* InAlCl6 in C2: rVV10 mean electron mass 0.69 electron masses